First-principles data

Calculations on the 99Ru Mössbauer spectrum of YRuIn3 intermetallic (#221) with DFT-r2SCAN yield a Ru isomer shift relative to Ru metal of -0.63 mm/s, a Ru Mössbauer quadrupole coupling constant e²qQ of 0.16 mm/s, a principal component of the electric field gradient at the ruthenium site of 2.09 ×10²¹ V/m² and a ruthenium electric field gradient (EFG) asymmetry parameter of 0.00.